DFT results

With DFT (r2SCAN), we obtain for SrCa2Sb2 (space group Pnma) a volumetric mass density of 3.98 g/cm3, a decomposition energy (negative if stable) of 48 meV per atom and an E_coh of 3.42 eV/atom.
With DFT (r2SCAN), we obtain for tetragonal YOCl (space group P4/nmm) a volumetric mass density of 4.59 g/cm3, a decomposition energy (negative if stable) of 19 meV per atom and an E_coh of 6.16 eV/atom.
With r2SCAN+rVV10, we obtain for Lu3SbS6 (space group C2/c) a volumetric mass density of 5.70 g/cm3, a decomposition energy (negative if stable) of 26 meV per atom and an E_coh of 5.31 eV/atom.
Experiment gives EuOCl (P4/nmm) a density of 6.42 g/cm³. With DFT (r2SCAN), we obtain for PbFCl-type EuOCl (space group P4/nmm) a volumetric mass density of 6.33 g/cm3, a decomposition energy (negative if stable) of -88 meV per atom, an E_coh of 5.00 eV/atom and a DOS at the Fermi level of 0.24 per eV per atom.
When PbMoO4 (I41/a) is measured, the density is 6.92 g/cm³ (293 K). With DFT (r2SCAN), we obtain for PbMoO4 (space group P213) a volumetric mass density of 6.14 g/cm3, a decomposition energy (negative if stable) of 30 meV per atom and an E_coh of 5.23 eV/atom.
With DFT (r2SCAN), we obtain for In2Re3Se6 (space group C2/c) a volumetric mass density of 7.88 g/cm3, a decomposition energy (negative if stable) of 56 meV per atom and an E_coh of 4.32 eV/atom.
Calculations on TlTeF5 (space group Pbcm) with DFT (r2SCAN) yield a volumetric mass density of 5.37 g/cm3, a decomposition energy (negative if stable) of 5 meV per atom and an E_coh of 3.47 eV/atom.
As measured, Cs2PdCl4 (P4/mmm) has a density of 3.39 g/cm³ (tetragonal). With r2SCAN+rVV10, we obtain for Cs2PdCl4 (space group P4/mmm) a volumetric mass density of 3.39 g/cm3, a decomposition energy (negative if stable) of 8 meV per atom and an E_coh of 3.30 eV/atom.
With r2SCAN+rVV10, we obtain for TlBi(PO4)2 (space group I-4) a volumetric mass density of 7.44 g/cm3, a decomposition energy (negative if stable) of 36 meV per atom and an E_coh of 4.84 eV/atom.
Calculations on TiCoGe (space group P-62m) with DFT (r2SCAN) yield a volumetric mass density of 7.27 g/cm3, a decomposition energy (negative if stable) of -16 meV per atom, an E_coh of 5.00 eV/atom and a DOS at the Fermi level of 0.29 per eV per atom.
With DFT-PBEsol, we obtain for Hf2MoB6 (space group P6/mmm) a volumetric mass density of 10.23 g/cm3 and a DOS at the Fermi level of 0.44 per eV per atom.
With r2SCAN+rVV10, we obtain for Ca3Pb2Bi2O12 (space group P1) a volumetric mass density of 7.20 g/cm3, a decomposition energy (negative if stable) of 50 meV per atom and an E_coh of 4.50 eV/atom.
With DFT (r2SCAN), we obtain for antiperovskite Ca3SnO a volumetric mass density of 3.79 g/cm3, a decomposition energy (negative if stable) of -60 meV per atom and an E_coh of 4.28 eV/atom.
In experiments on ScAlO3 (perovskite, Pnma), the density is 4.28 g/cm³. Calculations on ScAlO3 (space group R-3) with r2SCAN+rVV10 yield a volumetric mass density of 4.00 g/cm3, a decomposition energy (negative if stable) of 68 meV per atom and an E_coh of 6.87 eV/atom.
With r2SCAN+rVV10, we obtain for Ga2Al3Ge3Te4 (space group Pmn2_1) a volumetric mass density of 4.72 g/cm3, an E_coh of 3.57 eV/atom and a DOS at the Fermi level of 0.235 per eV per atom.
With r2SCAN+rVV10, we obtain for monoclinic aluminum orthoniobate a volumetric mass density of 4.35 g/cm3, a decomposition energy (negative if stable) of 6 meV per atom and an E_coh of 6.78 eV/atom.
Experiment gives HgSe (F-43m) a density of 8.24 g/cm³ (zincblende) and a cohesive energy of 1.82 eV per atom (298 K). Calculations on zinc blende mercury(II) selenide (space group F-43m) with DFT (r2SCAN) yield a volumetric mass density of 7.86 g/cm3, a decomposition energy (negative if stable) of 5 meV per atom, an E_coh of 1.75 eV/atom and a DOS at the Fermi level of 0.01 per eV per atom.
With DFT (r2SCAN), we obtain for CuRuTa2S4 (space group P-1) a volumetric mass density of 7.47 g/cm3, a decomposition energy (negative if stable) of 137 meV per atom, an E_coh of 5.56 eV/atom and a DOS at the Fermi level of 0.31 per eV per atom.
With DFT (r2SCAN), we obtain for Sr2CoSbO6 (space group P-1) a volumetric mass density of 6.06 g/cm3, a decomposition energy (negative if stable) of 28 meV per atom and an E_coh of 5.02 eV/atom.
Calculations on CsTa3Se6 (space group P-31m) with DFT-PBE yield a volumetric mass density of 6.36 g/cm3, a decomposition energy (negative if stable) of 83 meV per atom, an E_coh of 4.99 eV/atom and a DOS at the Fermi level of 0.60 per eV per atom.
When ZnF2 (P42/mnm) is measured, the cohesive energy is 244.8 kcal/mol (experimental atomization energy per formula unit). When ZnF2 (tetragonal, P42/mnm) is measured, the density is 4.9 g/cm³. Calculations on ZnF2 (space group I-42d) with DFT (r2SCAN) yield a volumetric mass density of 2.44 g/cm3, a decomposition energy (negative if stable) of 198 meV per atom and an E_coh of 3.47 eV/atom.
With DFT (r2SCAN), we obtain for Gd2O2Se3 (space group Fmm2) a volumetric mass density of 6.56 g/cm3, a decomposition energy (negative if stable) of 105 meV per atom and an E_coh of 5.33 eV/atom.
With BEEF-vdW, we obtain for Y2Ni2Sn (space group Immm) a volumetric mass density of 6.74 g/cm3 and a DOS at the Fermi level of 0.63 per eV per atom.
Calculations on ScPdAu2 (space group I4/mmm) with DFT (r2SCAN) yield a volumetric mass density of 13.31 g/cm3, a decomposition energy (negative if stable) of 20 meV per atom, an E_coh of 4.48 eV/atom and a DOS at the Fermi level of 0.44 per eV per atom.